First-principles data

Cr$_8$PdGe$_2$Sb$_4$ [I$\bar{4}$2m]
functional: PBE
energy of formation: 0.2 eV/atom

Pb2LaTaO6 [Amm2]
functional: SevenNet-0 (machine-learned potential)
energy of formation: -2.3 eV/atom

Ga$_5$AlN$_5$Sb [Cm]
functional: PBEsol
energy of formation: -0.5 eV/atom

GaNbP$_2$I$_2$ [P2/m]
functional: PBE+D3(BJ)
energy of formation: -0.2 eV/atom

HfWAlC [P-6m2]
functional: PET-OMat-S (machine-learned potential)
energy of formation: -0.4 eV/atom

Mn$_3$Ru$_3$In$_2$C$_2$ [P4mm]
functional: RPBE
remark: doubtful: it includes the strain energy of another functional's geometry
energy of formation: 0.0 eV/atom

Cu3V2CoO6 [C2]
functional: PBE+U
energy of formation: -1.6 eV/atom

LaYSc2O6 [P-3m1]
functional: LDA
energy of formation: -3.8 eV/atom

NiCoB$_2$ [P2$_1$/m]
functional: PBE
energy of formation: -0.3 eV/atom

PtWSe$_4$ [P3m1]
functional: PBEsol
remark: doubtful: it includes the strain energy of another functional's geometry
energy of formation: -0.2 eV/atom

ordered Ta$_{0.375}$Nb$_{0.625}$N [P3m1]
functional: PBE
remark: doubtful: it includes the strain energy of another functional's geometry
energy of formation: -1.2 eV/atom

Ba$_2$NiGe$_2$O$_7$ [P2$_1$2$_1$2]
functional: PBE+U
energy of formation: -2.5 eV/atom

La2Ag2V3O10 [I4/mmm]
functional: PBE+U
energy of formation: -2.5 eV/atom

TiSi$_2$O$_6$ [C222], P2-ordered, unlike-pair fraction 67%
functional: LDA
energy of formation: -3.2 eV/atom

ordered Ga$_{0.5}$Al$_{0.5}$N [Cm]
functional: MACE-MPA-0 (machine-learned potential)
energy of formation: -1.0 eV/atom

In$_6$As$_5$Sb [Pm]
functional: r2SCAN
energy of formation: -0.4 eV/atom